DFT results

Task: estimate the ωB97X-D3(BJ) result for the protonolysis reaction Pt(CH3)(NH2)(CO)2(g) + NH3(g) → Pt(NH2)2(CO)2(g) + CH4(g).
Answer: length of the new platinum–nitrogen bond in the first reaction product 2.00 angstrom, Mayer bond index for the Pt-N bond formed in the first product 0.88, q_Hirshfeld(Pt) in product 1 0.35 e, length of the newly formed H–C bond in the second product 1.10 angstrom and Mayer bond order of the new H-C bond in the second product 1.00